Calculated properties

surface-hydroxylated m-HfO2(-111) (2.3 OH_t and 2.3 OH_br per nm²), F atom (in F3S; bonded to S; F-S 1.59 Å; one of 2 alike) of reacted SF4 (split into F3S (on O) and F (on Hf)), 0.76 nm⁻² coverage / r2SCAN ΔSCF on r2SCAN+rVV10 geometries (remark: its lab check passed, but had no case like this; other products may be lower) / F 1s binding energy (referenced to the vacuum level of the adsorbate-free surface, calibrated to one measured line) 692.40 eV